Computed values

Calculations on the decomposition of SiH3N(CH3)2* to N(CH3)2* + SiH3* on PF3-covered Ni/Si-terminated NiSi(111) at 2.6 PF3/nm² (1.16 nm² cell) with r²SCAN+rVV10//rev-vdW-DF2 (remark: the same calculation in rev-vdW-DF2 missed its lab check on clean surfaces' barriers; the layer rearranges into a higher form than its reference, and a lower one may exist; an adsorbed state may be short-lived; the saddle has no imaginary mode on a rigid slab) yield a forward barrier E_a,fwd, referenced to the adsorbed reactant of 0.27 eV.

With r²SCAN+rVV10//rev-vdW-DF2, we obtain for H loss from CH3CH2CH2CH2* to give CH3CH2CH2CH* and H* on the Si-terminated (210) facet of TiSi (axis convention b < c < a) (remark: the same calculation in rev-vdW-DF2 missed its lab check; the barrier may be too low, as DFT didn't follow the whole path) a forward barrier E_a,fwd, referenced to the adsorbed reactant of 0.71 eV.

Calculations on the reaction cyclo[CH2CH2CH2CHCH]* → cyclo[CH2CH2CHCHCH]* + H* on Si/Ti-terminated C54-TiSi2(131) (axes a < b < c) with rev-vdW-DF2 (remark: this method missed its lab check) yield a forward barrier E_a,fwd, referenced to the adsorbed reactant of 0.56 eV and a transition-state energy referenced to the vapor-phase reactant of -0.71 eV.

With optB88-vdW//rev-vdW-DF2, we obtain for the surface reaction CH3OH* → CH2OH* + H* over Ir(111) in the presence of 3.1 adsorbed acac groups per nm² (1.61 nm² cell, acac: acetylacetonate) (remark: the same calculation in rev-vdW-DF2 missed its lab check on clean surfaces' barriers; the layer has a lower arrangement that the search missed; the search may have missed a lower arrangement of the layer) a forward barrier E_a,fwd, referenced to the adsorbed reactant of 1.38 eV and a transition-state energy referenced to the vapor-phase reactant of 0.87 eV.

With rev-vdW-DF2, we obtain for the reaction Cu(P(CH3)3)(Cp)* → Cu(P(CH3)3)* + (Cp)* on Al-terminated θ-CuAl2(001) precovered with 6.6 CH3 per nm² (1.83 nm² cell) (remark: this method missed its lab check on clean surfaces' barriers; the surface itself rearranges; the saddle has no imaginary mode on a rigid slab; the layer rearranges into a higher form than its reference, and a lower one may exist) a forward barrier E_a,fwd, referenced to the adsorbed reactant of 0.51 eV.

Calculations on the reaction Ta(CH3O)(NH3)* → Ta(CH3O)(NH2)* + H* on N-terminated ε-TaN(10-11) with r²SCAN+rVV10//rev-vdW-DF2 (remark: the same calculation in rev-vdW-DF2 missed its lab check) yield a forward barrier E_a,fwd, referenced to the adsorbed reactant of 0.55 eV.

With RPBE//rev-vdW-DF2, we obtain for the reaction TiF2* → TiF* + F* on Al-terminated γ-TiAl(110) precovered with 17.5 Al per nm² (1.37 nm² cell) a forward barrier E_a,fwd, referenced to the adsorbed reactant of 0.51 eV, a reverse reaction barrier with respect to separately adsorbed products of 0.44 eV and a transition-state energy relative to that on the clean surface, both referenced to the gas phase of -0.16 eV.

Calculations on RuH(PF3)4* → Ru(PF3)4* + H* on Ru(0001) with r²SCAN+rVV10//rev-vdW-DF2 (remark: the same calculation in rev-vdW-DF2 missed its lab check; a bond is so stretched that an adsorbate may be little more than its pieces) yield a forward barrier E_a,fwd, referenced to the adsorbed reactant of 0.07 eV.

With rev-vdW-DF2, we obtain for Cl loss from NbCl5* to give NbCl4* and Cl* on the Si-terminated (10-12) facet of NbSi2 already carrying 5.2 I adatoms per nm² (1.53 nm² cell) (remark: this method missed its lab check on clean surfaces' barriers; only an estimate, as no saddle converged) a forward barrier E_a,fwd, referenced to the adsorbed reactant of 0.25 eV.

With RPBE//rev-vdW-DF2, we obtain for the reaction Ni(CO)4* → Ni(CO)3* + CO* on Ni-terminated δ-Ni2Si(100) (axes b < a < c) precovered with 22.9 Ni per nm² (1.05 nm² cell) (remark: it may split as it lands) a forward barrier E_a,fwd, referenced to the adsorbed reactant of 0.00 eV.

With optB88-vdW//rev-vdW-DF2, we obtain for the reaction Al(CH3CH(CH2)CH3)3Cl* → Al(CH3CH(CH2)CH3)2Cl* + CH3CH(CH2)CH3* on Al/Cu-terminated η2-CuAl(001) (axes b < c < a) (remark: the same calculation in rev-vdW-DF2 missed its lab check) a forward barrier E_a,fwd, referenced to the adsorbed reactant of 0.72 eV.

With optB88-vdW//rev-vdW-DF2, we obtain for the surface reaction (CH3)2NNH2_ads → CH3N(CH2)NH2_ads + H_ads on Rh(111) with 3.0 × 10¹⁴ cm⁻² of preadsorbed CH2CHCH2 (1.01 nm² cell) (remark: the same calculation in rev-vdW-DF2 missed its lab check on clean surfaces' barriers; the barrier may be too high, as the path starts above the reactants' lowest state; the layer rearranges into a higher form than its reference, and a lower one may exist) a forward barrier E_a,fwd, referenced to the adsorbed reactant of 1.10 eV and a transition-state energy relative to that on the clean surface, both referenced to the gas phase of 1.02 eV.